DFT results

Crystal & Space group & Case & Functional & Cell volume per atom [A^3/atom] \\
\hline
Hf$_3$Ni$_4$Zn$_2$ & C2/m & - & r2SCAN+rVV10 & 15 \\
BaSr2CaS4 & Cmmm & - & hybrid DFT (HSE06) & 28 \\
Be$_4$CdS$_2$Se$_3$ & Imm2 & - & PET-OMAD-S (machine-learned potential) & 18 \\
Se$_2$TeZn$_3$ & P3m1 & - & DFT (PBEsol) & 24 \\
LiMgLa2Ru2Si4 & C222 & +3% biaxial strain in the (001) plane & DFT (PBEsol) & 19 \\
CrHf$_2$Mn & Fm-3m & - & SCAN & 16 \\
As$_2$BrCa$_4$I & R-3m & - & r2SCAN+rVV10 & 29 \\
Al$_5$Ni$_3$Pt$_2$ & P2/m & uniaxial strain ε = +2.4% along [001] & DFT (PBEsol) & 13 \\
AgC$_8$CuN$_6$ & Cm & - & r2SCAN+D3(BJ) & 14 \\
CdHg$_3$S$_4$ & P-43m & (110) in-plane biaxial strain of -1.5% & Stillinger-Weber (force field) & 25 \\
AuGeRh$_2$ & Fm-3m & - & PBEsol+SOC & 15 \\
Mn3Co4 & I4/mmm & - & MACE-MPA-0 (machine-learned potential) & 12 \\